Simulation summary

Ga4NAsSb2 (R3m) was studied in LDA, where its density of states N(E) averaged over approximately E_F ± 0.2 eV equals 0.203 states/eV per atom.